HSEsol predicts that a freestanding sheet of Bi2SeTe2 (parallel-stacked bilayer, Te on top of Bi) has a theoretical minimum direct energy gap of 1.010 eV. LDA predicts that a freestanding sheet of Sb2Se2Te (bilayer, 180° twist, Se on top of Te) has a theoretical minimum direct energy gap of 0.444 eV. HSE06@PBE gives a freestanding sheet of ordered In0.5Ga0.5S (bilayer, parallel stacking, S above a hollow site) a theoretical minimum direct energy gap of 2.267 eV. HSE06 predicts that a freestanding sheet of zirconium disulfide (bilayer, parallel stacking, S above subsurface S) has a theoretical minimum direct energy gap of 2.530 eV. LDA gives a freestanding sheet of gallium(II) sulfide (bilayer, 180° twist, S on top of S) a theoretical minimum direct energy gap of 2.113 eV. GLLB-SC gives a freestanding sheet of Ge2Sb2S5 (parallel-stacked bilayer, S on top of Sb) a theoretical minimum direct energy gap of 0.977 eV. r2SCAN+rVV10 gives a freestanding sheet of indium monosulfide (parallel-stacked bilayer, S on top of S) a theoretical minimum direct energy gap of 2.028 eV. PBE+D3(BJ) gives a freestanding sheet of ordered AlSe0.5S0.5 (bilayer, 180° twist, Se on top of S) a theoretical minimum direct energy gap of 2.519 eV. HSE06@PBE predicts that a freestanding sheet of ordered In0.5Ga0.5S0.5Se0.5 (parallel-stacked bilayer, S on top of Se) has a theoretical minimum direct energy gap of 2.137 eV. PBE+D3(BJ) predicts that a freestanding sheet of gallium selenide has a theoretical minimum direct energy gap of 2.146 eV. r2SCAN+rVV10 gives a freestanding sheet of GeSb2Se4 a theoretical minimum direct energy gap of 0.493 eV. HSEsol gives a freestanding sheet of ordered GaSe0.5S0.5 a theoretical minimum direct energy gap of 3.229 eV. r²SCAN gives a freestanding sheet of ZrSSe (parallel-stacked bilayer, Se on top of Zr) a theoretical minimum direct energy gap of 1.403 eV. LDA predicts that a freestanding sheet of PtSSe (parallel-stacked bilayer, Se on top of S) has a theoretical minimum direct energy gap of 0.962 eV. HSE06+D3(BJ)-ATM predicts that a freestanding sheet of hafnium diselenide (bilayer, one layer rotated by 180°, Se over deeper-lying Se) has a theoretical minimum direct energy gap of 2.182 eV. PBE+D2 predicts that a sheet of MoSe2 (two layers, parallel, Se over Se) has a theoretical minimum direct energy gap of 1.536 eV. HSE06 gives a freestanding sheet of MoSeTe (bilayer, 180° twist, Se on top of Mo) a theoretical minimum direct energy gap of 1.300 eV. PBEsol+D3(BJ) gives a sheet of InGaTe2 (two layers, parallel, Te over a hollow) a theoretical minimum direct energy gap of 0.930 eV. HSE06 predicts that a sheet of SnS2 (two layers, parallel, S over S) has a theoretical minimum direct energy gap of 2.616 eV. HSEsol predicts that a sheet of InSe has a theoretical minimum direct energy gap of 2.440 eV. HSE03 predicts that a freestanding sheet of molybdenum disulphide (bilayer, 180° twist, S on top of Mo) has a theoretical minimum direct energy gap of 2.174 eV. PBE gives a freestanding sheet of tungsten dioxide (bilayer, 180° twist, O on top of W) a theoretical minimum direct energy gap of 1.746 eV. PBE gives a freestanding sheet of platinum diselenide a theoretical minimum direct energy gap of 1.633 eV. LDA gives a freestanding sheet of Bi2Se2Te (parallel-stacked bilayer, Se on top of Se) a theoretical minimum direct energy gap of 0.925 eV. HSEsol gives a freestanding sheet of SnZnTe2 (bilayer, 180° twist, Te above a hollow site) a theoretical minimum direct energy gap of 1.145 eV. LDA predicts that a freestanding sheet of bismuth telluride (bilayer, parallel stacking, Te above subsurface Te) has a theoretical minimum direct energy gap of 0.515 eV. PBE0@PBE predicts that a freestanding sheet of SnSSe (parallel-stacked bilayer, Se on top of S) has a theoretical minimum direct energy gap of 2.541 eV. r2SCAN+D3(BJ) predicts that a freestanding sheet of Sb2SeTe2 (parallel-stacked bilayer, Te on top of Te) has a theoretical minimum direct energy gap of 0.505 eV. PBE0@PBE gives a freestanding sheet of Si3H (bilayer, parallel stacking, H above a hollow site) a theoretical minimum direct energy gap of 2.764 eV. HSE06 gives a freestanding sheet of magnesium iodide (parallel-stacked bilayer, I on top of I) a theoretical minimum direct energy gap of 4.954 eV. HSE06 gives a sheet of ZrNBr a theoretical minimum direct energy gap of 3.148 eV. optB88-vdW predicts that a freestanding sheet of BiSbSTe2 (parallel-stacked bilayer, Te on top of Sb) has a theoretical minimum direct energy gap of 0.754 eV.